Calculated properties

GaSi3C3N [Pmm2] by r²SCAN => mean atomic volume 10.5 Å³/atom
YBiO4 [C2/c, No. 15] by r²SCAN+rVV10 => mean atomic volume 13.1 Å³/atom
CTAS (Ca3Al3TaSi2O14) by HSE06 => calculated band gap Eg 6.46 eV
ZrAl8C7 [R-3m] by r²SCAN => mean atomic volume 11.7 Å³/atom